Task: estimate the r²SCAN+rVV10 with HSE06 band edges result for a film of indium fluoride (01-12) [R-3c] on zinc hexafluorostannate (01-12) [R-3].
Answer: barrier height for holes going from InF$_{3}$ to ZnSnF$_{6}$ -0.449 eV and barrier height for electrons going from ZnSnF$_{6}$ to InF$_{3}$ -0.337 eV

Q: What does r²SCAN+rVV10 with HSE06 band edges give for a film of alumina(0001) [R-3c] on AlInP$_{2}$(100) [P-4m2] [zincblende (110)]?
A: The barrier height for holes going from Al$_{2}$O$_{3}$ to AlInP$_{2}$ is -2.15 eV and the barrier height for electrons going from AlInP$_{2}$ to Al$_{2}$O$_{3}$ is 3.86 eV.

Task: estimate the r²SCAN+rVV10 with HSE06 band edges result for a film of indium nitride (10-10) [P6$_{3}$mc] on NaErS$_{2}$(0001) [R-3m] (remark: 4f levels left out).
Answer: barrier height for holes going from InN to NaErS$_{2}$ 0.0699 eV and barrier height for electrons going from NaErS$_{2}$ to InN -2.38 eV

Q: What does r²SCAN+rVV10 with HSE06 band edges give for a film of strontium hafnate (010) [Pnma] on lead sulfide (100) [Fm-3m]?
A: The barrier height for holes going from SrHfO$_{3}$ to PbS is -2.70 eV and the barrier height for electrons going from PbS to SrHfO$_{3}$ is 2.60 eV.

Task: estimate the r²SCAN+rVV10 with HSE06 band edges result for a film of sodium oxide (111) [Fm-3m] on magnesium cyanamide (01-12) [R-3m].
Answer: barrier height for holes going from Na$_{2}$O to MgCN$_{2}$ 0.346 eV and barrier height for electrons going from MgCN$_{2}$ to Na$_{2}$O -1.09 eV

Q: What does r²SCAN+rVV10 with HSE06 band edges give for a film of cadmium sulfide (10-10) [P6$_{3}$mc] on lanthanum oxide (01-11) [P-3m1]?
A: The barrier height for holes going from CdS to La$_{2}$O$_{3}$ is 0.719 eV and the barrier height for electrons going from La$_{2}$O$_{3}$ to CdS is -2.36 eV.

Task: estimate the r²SCAN+rVV10 with HSE06 band edges result for R-3m CuRhO2(10-14) on F-43m GaP(110).
Answer: barrier height for holes going from CuRhO$_{2}$ to GaP -0.536 eV and barrier height for electrons going from GaP to CuRhO$_{2}$ -0.457 eV

Task: estimate the r²SCAN+rVV10 with HSE06 band edges result for Fm-3m AgBr(100) on Cmcm Ta3N5(001).
Answer: barrier height for holes going from AgBr to Ta$_{3}$N$_{5}$ 0.663 eV and barrier height for electrons going from Ta$_{3}$N$_{5}$ to AgBr 0.372 eV

Task: estimate the r²SCAN+rVV10 with HSE06 band edges result for a film of tungsten trioxide (001) [P4/nmm] on neodymium niobate (010) [C2/c] (remark: 4f levels left out).
Answer: barrier height for holes going from WO$_{3}$ to NdNbO$_{4}$ -1.48 eV and barrier height for electrons going from NdNbO$_{4}$ to WO$_{3}$ -5.00 eV

Q: What does r²SCAN+rVV10 with HSE06 band edges give for a film of Bi$_{2}$TeO$_{6}$(010) [Cmce] on hafnium oxide (100) [P4$_{2}$/nmc]?
A: The barrier height for holes going from Bi$_{2}$TeO$_{6}$ to HfO$_{2}$ is 0.771 eV and the barrier height for electrons going from HfO$_{2}$ to Bi$_{2}$TeO$_{6}$ is -2.57 eV.

Task: estimate the r²SCAN+rVV10 with HSE06 band edges result for a film of gallium antimonide (110) [F-43m] on ruthenium diantimonide (010) [Pnnm].
Answer: barrier height for holes going from GaSb to RuSb$_{2}$ 0.563 eV and barrier height for electrons going from RuSb$_{2}$ to GaSb 0.656 eV

Q: What does r²SCAN+rVV10 with HSE06 band edges give for P63mc InN(11-20) on P3121 BaZnO2(01-12)?
A: The barrier height for holes going from InN to BaZnO$_{2}$ is 0.450 eV and the barrier height for electrons going from BaZnO$_{2}$ to InN is -2.85 eV.

Task: estimate the r²SCAN+rVV10 with HSE06 band edges result for P41212 SiO2(100) on Pm-3m BaSnO3(110).
Answer: barrier height for holes going from SiO$_{2}$ to BaSnO$_{3}$ -1.29 eV and barrier height for electrons going from BaSnO$_{3}$ to SiO$_{2}$ 3.68 eV

Task: estimate the r²SCAN+rVV10 with HSE06 band edges result for a film of barium nickelate (11-20) [P6$_{3}$/mmc] on Ag$_{2}$SiS$_{3}$(001) [P2$_{1}$/c].
Answer: barrier height for holes going from BaNiO$_{3}$ to Ag$_{2}$SiS$_{3}$ -1.86 eV and barrier height for electrons going from Ag$_{2}$SiS$_{3}$ to BaNiO$_{3}$ -1.18 eV

Q: What does r²SCAN+rVV10 with HSE06 band edges give for Fm-3m NaCl(110) on Pnma LaFeO3(001), fit 2?
A: The barrier height for holes going from NaCl to LaFeO$_{3}$ is -1.15 eV and the barrier height for electrons going from LaFeO$_{3}$ to NaCl is 1.88 eV.

Q: What does r²SCAN+rVV10 with HSE06 band edges give for a film of hafnium oxide (110) [Fm-3m] on zinc selenide (110) [F-43m]?
A: The barrier height for holes going from HfO$_{2}$ to ZnSe is -2.10 eV and the barrier height for electrons going from ZnSe to HfO$_{2}$ is 0.995 eV.

Task: estimate the r²SCAN+rVV10 with HSE06 band edges result for a film of potassium hexafluorosilicate (110) [Fm-3m] on RbNdO$_{2}$(10-14) [R-3m] (remark: 4f levels left out).
Answer: barrier height for holes going from K$_{2}$SiF$_{6}$ to RbNdO$_{2}$ -5.14 eV and barrier height for electrons going from RbNdO$_{2}$ to K$_{2}$SiF$_{6}$ 0.277 eV

Q: What does r²SCAN+rVV10 with HSE06 band edges give for a film of cadmium sulfide (110) [F-43m] on RbDyO$_{2}$(0001) [R-3m] (remark: 4f levels left out)?
A: The barrier height for holes going from CdS to RbDyO$_{2}$ is -1.68 eV and the barrier height for electrons going from RbDyO$_{2}$ to CdS is -4.60 eV.

Task: estimate the r²SCAN+rVV10 with HSE06 band edges result for a film of zinc fluoride (100) [P4$_{2}$/mnm] on zirconium(IV) nitride (101) [Pnma].
Answer: barrier height for holes going from ZnF$_{2}$ to Zr$_{3}$N$_{4}$ -3.85 eV and barrier height for electrons going from Zr$_{3}$N$_{4}$ to ZnF$_{2}$ 0.345 eV

Q: What does r²SCAN+rVV10 with HSE06 band edges give for a film of strontium titanate (100) [Pm-3m] on ruthenium disulfide (100) [Pa-3]?
A: The barrier height for holes going from SrTiO$_{3}$ to RuS$_{2}$ is -0.426 eV and the barrier height for electrons going from RuS$_{2}$ to SrTiO$_{3}$ is 1.16 eV.

Q: What does r²SCAN+rVV10 with HSE06 band edges give for a film of magnesium chloride (0001) [P-3m1] on zirconium trisulfide (001) [P2$_{1}$/m]?
A: The barrier height for holes going from MgCl$_{2}$ to ZrS$_{3}$ is -2.32 eV and the barrier height for electrons going from ZrS$_{3}$ to MgCl$_{2}$ is 2.72 eV.

Task: estimate the r²SCAN+rVV10 with HSE06 band edges result for a film of ruthenium disulfide (100) [Pa-3] on cesium oxide (10-14) [R-3m].
Answer: barrier height for holes going from RuS$_{2}$ to Cs$_{2}$O -1.18 eV and barrier height for electrons going from Cs$_{2}$O to RuS$_{2}$ -1.70 eV

Task: estimate the r²SCAN+rVV10 with HSE06 band edges result for P3m1 CuScS2(11-20) on P3121 BaZnO2(10-10).
Answer: barrier height for holes going from CuScS$_{2}$ to BaZnO$_{2}$ 1.66 eV and barrier height for electrons going from BaZnO$_{2}$ to CuScS$_{2}$ -0.475 eV

Task: estimate the r²SCAN+rVV10 with HSE06 band edges result for a film of lithium selenide (110) [Fm-3m] on bismuth oxyselenide (103) [I4/mmm].
Answer: barrier height for holes going from Li$_{2}$Se to Bi$_{2}$O$_{2}$Se -0.330 eV and barrier height for electrons going from Bi$_{2}$O$_{2}$Se to Li$_{2}$Se 2.40 eV

Task: estimate the r²SCAN+rVV10 with HSE06 band edges result for a film of lanthanum oxide (0001) [P-3m1] on KErS$_{2}$(0001) [R-3m] (remark: 4f levels left out).
Answer: barrier height for holes going from La$_{2}$O$_{3}$ to KErS$_{2}$ -2.79 eV and barrier height for electrons going from KErS$_{2}$ to La$_{2}$O$_{3}$ -0.717 eV

Q: What does r²SCAN+rVV10 with HSE06 band edges give for a film of antimony trisulfide (100) [Pnma] on lanthanum oxide (110) [Ia-3]?
A: The barrier height for holes going from Sb$_{2}$S$_{3}$ to La$_{2}$O$_{3}$ is 1.04 eV and the barrier height for electrons going from La$_{2}$O$_{3}$ to Sb$_{2}$S$_{3}$ is -2.08 eV.

Q: What does r²SCAN+rVV10 with HSE06 band edges give for a film of potassium fluoride (100) [Fm-3m] on silver pertechnetate (001) [I4$_{1}$/a]?
A: The barrier height for holes going from KF to AgTcO$_{4}$ is -1.65 eV and the barrier height for electrons going from AgTcO$_{4}$ to KF is 4.23 eV.

Task: estimate the r²SCAN+rVV10 with HSE06 band edges result for Pnma YCuS2(100) on F-43m GaAs(100).
Answer: barrier height for holes going from YCuS$_{2}$ to GaAs -1.50 eV and barrier height for electrons going from GaAs to YCuS$_{2}$ -0.159 eV

Q: What does r²SCAN+rVV10 with HSE06 band edges give for a film of tantalum oxynitride (100) [P2$_{1}$/c] on HZO(001) [P-1] [baddeleyite (001)]?
A: The barrier height for holes going from TaON to HfZrO$_{4}$ is 1.33 eV and the barrier height for electrons going from HfZrO$_{4}$ to TaON is -0.959 eV.

Q: What does r²SCAN+rVV10 with HSE06 band edges give for a film of lithium bromide (100) [Fm-3m] on copper gallium diselenide (110) [I-42d], fit 2?
A: The barrier height for holes going from LiBr to CuGaSe$_{2}$ is -2.04 eV and the barrier height for electrons going from CuGaSe$_{2}$ to LiBr is 2.73 eV.

Q: What does r²SCAN+rVV10 with HSE06 band edges give for a film of cadmium selenide (110) [F-43m] on copper indium oxide (01-12) [R-3m]?
A: The barrier height for holes going from CdSe to CuInO$_{2}$ is -0.0129 eV and the barrier height for electrons going from CuInO$_{2}$ to CdSe is -0.309 eV.

Q: What does r²SCAN+rVV10 with HSE06 band edges give for a film of magnesium chloride (0001) [P-3m1] on In$_{6}$WO$_{12}$(12-3-1) [R-3], fit 2?
A: The barrier height for holes going from MgCl$_{2}$ to In$_{6}$WO$_{12}$ is 0.712 eV and the barrier height for electrons going from In$_{6}$WO$_{12}$ to MgCl$_{2}$ is 3.99 eV.